Calculated properties

r²SCAN gives a (11-20) slab of Ru-Ag-Cu compound RuAgCu2 in No. 156 (4.0 Å thick film) a N(E) within ~0.2 eV of E_F of 0.487 states/eV per atom, a spin polarization near E_F of -5.96 % and a highest spin moment of any atom of 1.374 Bohr magnetons.
r²SCAN gives tin incorporated on the calcium sublattice in scheelite CaWO4 (substituted fraction x = 1/8) an energy of substitution of 5.66 eV.
MS-B86bl predicts that a neutral scandium vacancy defect (3-fold site) in Sc3GeN2 in No. 194 (36-atom simulation cell) has a N(E) within ~0.4 eV of E_F of 0.202 states/eV per atom.
GGA-PBEsol predicts that palladium incorporated on the magnesium sublattice in beta-Mg2Si (substituted fraction x = 1/32) has an energy of substitution of 0.25 eV.